Computed values

Formula  Space group  Case  Theory  Remark  Result
monoclinic Cs1 Se2 V1  C2/c  (001) face, 10.6 Å film  DFT-HSE06  doubtful: the run may have ended in a false, metastable or unconverged electronic or spin state  magnetization M 0.38 μB per atom
NiAs-type titanium monoselenide  P63/mmc  Te on the Se site, 1 in 18  DFT-PBEsol  -  near-Fermi-level density of states (DOS, window half-width ≈ 0.4 eV) 0.623 states/eV per atom